{"compound": "PdZnF6", "space_group": "R-3", "system": "gallium-for-zinc substitution, 1 in 4", "method": "r2SCAN meta-GGA", "a-axis lattice constant [Å]": 4.961, "c [Å]": 13.63, "mean distance between the dopant and its 6 nearest neighbours [Å]": 1.899, "change in cell volume per atom [%]": 0.185}
{"compound": "Sr2Cu2CoO2Se2", "space_group": "I4/mmm", "system": "(1 0 0) face, 3.9 Å film", "method": "HSE06 hybrid DFT", "theoretical band gap [eV]": 0.00}
{"compound": "CsUCuS3", "space_group": "Cmcm", "system": "arsenic-for-sulfur substitution (6-fold site), 1 in 18", "method": "DFT (PBEsol)", "a-axis lattice constant [Å]": 3.912, "lattice parameter b [Å]": 15.24, "c [Å]": 10.12, "average distance from the dopant site to its nearest neighbor [Å]": 2.401, "change in cell volume per atom [%]": 0.472}
{"compound": "AuZn", "space_group": "P2_13", "system": "(0 0 1) face, 5.0 Å film", "method": "HSE06 hybrid DFT", "remark": "doubtful", "density of states within about 0.2 eV of the Fermi energy [states/eV per atom]": 0.324}